Simulation summary

formula, space group, case, theory, remark, result
C, Fd-3m, "cobalt replacing carbon at the Shockley partial of 30° character, Burgers vector 1/6⟨112⟩, line along ⟨110⟩, glide plane (111), core structure: glide set, with its core atoms paired along the line, one defect per 10.1 Å of line", HSE06 on r2SCAN geometries, not checked against measurements, bulk defect level (0/-1) above E_v 3.27 eV; bulk defect level (-1/-2) above E_v 4.59 eV
Si, Fd-3m, "germanium interstitial at the extrinsic Frank partial, Burgers vector 1/3⟨111⟩, line along ⟨110⟩, fault plane (111), core structure: 5/7 ring, with every atom fourfold, one defect per 15.4 Å of line", r²SCAN, not checked against measurements, bulk defect level (+2/0) above E_v 0.42 eV
SiC, F-43m, "Al_Si at the Si core of the 90° Shockley partial dislocation, Burgers vector 1/6⟨112⟩, line along ⟨110⟩, glide plane (111), core structure: glide set, with the double-period reconstruction, one defect per 12.3 Å of line", r²SCAN, not checked against measurements, core-site defect level (+1/-1) above bulk E_v 0.90 eV
GaP, F-43m, "Ga-site Si at the 30° P-core Shockley partial, Burgers vector 1/6⟨112⟩, line along ⟨110⟩, glide plane (111), core structure: glide set, with its core atoms paired along the line, one defect per 15.4 Å of line", HSE06 on r2SCAN geometries, "not checked against measurements; includes the potential of a charged line, which depends on the cell", core-site defect level (+1/-1) above bulk E_v 1.03 eV
GaAs, F-43m, "interstitial Zn atom at the As-type core of a perfect 60-degree dislocation, Burgers vector 1/2⟨110⟩, line along ⟨110⟩, glide plane (111), core structure: glide set, with a 5/7 ring and a single period, one defect per 16.0 Å of line", r²SCAN, not checked against measurements, core-site defect level (+2/0) above bulk E_v 0.30 eV; bulk defect level (+2/0) above E_v 0.55 eV
InP, F-43m, "In-site Ge at the 30° P-core Shockley partial, Burgers vector 1/6⟨112⟩, line along ⟨110⟩, glide plane (111), core structure: glide set, with its core atoms paired along the line, one defect per 16.7 Å of line", HSE06 on r2SCAN geometries, "not checked against measurements; includes the potential of a charged line, which depends on the cell", core-site defect level (+1/-1) above bulk E_v 1.09 eV
AlN, P6_3mc, "Al-site Sn at an a+c mixed threading dislocation (TMD), Burgers vector b = 1/3⟨11-23⟩, ξ ∥ [0001], glide plane (1-100), most stable core structure found, defect spacing of 10.0 Å along the dislocation line", r²SCAN, not checked against measurements, core-site defect level (+1/0) above bulk E_v 2.06 eV; core-site defect level (0/-1) above bulk E_v 2.21 eV; bulk defect level (+1/-1) above E_v 3.92 eV